Simulation summary

Zr₂TiSnS₈ (C2/m), under biaxial strain of +2.4% in the (100) plane
functional: PBE
a-axis lattice constant: 12.33 Å
b: 7.582 Å
c: 7.461 Å
ρ_calc: 3.500 g/cm³
mean nearest-neighbor separation: 2.516 Å
shortest Ti nearest-neighbour distance: 2.467 Å

ZrTaNb4N6 (P3m1), -1.5% biaxial strain in the (0001) plane
functional: PBEsol
a-axis lattice constant: 2.936 Å
c: 16.68 Å
ρ_calc: 9.704 g/cm³
mean nearest-neighbor separation: 2.178 Å
shortest Nb nearest-neighbour distance: 2.151 Å
largest Nb–ligand distance in the first coordination shell: 2.203 Å

PtSTe (P3m1), under 1 GPa pressure
functional: r²SCAN+D3(BJ)
a-axis lattice constant: 3.819 Å
c: 4.850 Å
ρ_calc: 9.616 g/cm³
mean nearest-neighbor separation: 2.535 Å
shortest S nearest-neighbour distance: 2.494 Å
largest S–ligand distance in the first coordination shell: 2.494 Å

MoTaSi₂ (Pmm2), under 2.5 GPa pressure
functional: r2SCAN
a-axis lattice constant: 4.545 Å
b: 7.585 Å
c: 6.819 Å
ρ_calc: 9.411 g/cm³
mean nearest-neighbor separation: 2.519 Å